## Fr4HgAsP (P21/m)
DFT (r2SCAN) results
E_form: -0.47 eV/atom

## NaCuBrI (P3m1)
DFT-PBEsol results
E_form: -0.88 eV/atom

## F6InScSn (P3, #143)
rVV10 results
E_form: -2.98 eV/atom

## CoCuPt2 (R3m, #160)
DFT (r2SCAN) results
E_form: -0.03 eV/atom

## Mo5S7SeTe2 (Cm), sheet, 1 layer
HSE06+D3(BJ) results
remark: doubtful: it includes the strain energy of another functional's geometry
E_form: -0.72 eV/atom

## double perovskite Ba2O6ScTa
DFT (r2SCAN) results
E_form: -3.54 eV/atom

## Ag3Al4CuLa2 (P-4m2, #115)
hybrid DFT (HSE06) results
E_form: -0.38 eV/atom

## Ag4Cd6Sr (P-6m2, #187)
PET-OMat-S (machine-learned potential) results
E_form: -0.15 eV/atom